According to r2SCAN shifted to the HSE06 gap, La₂Si₄CN₆ (space group No. 62) has a threshold energy for direct absorption of 1 per micrometer of 3.65 eV, a calculated absorption edge offset above Eg of 0.28 eV, a threshold energy for direct absorption of 10 per micrometer of 4.47 eV, an optical absorption coefficient for vertical transitions at a wavelength of 589 nm of 0.00 per μm and an ideal PCE at 0.5 μm absorber thickness (direct transitions only) of 0.6 %.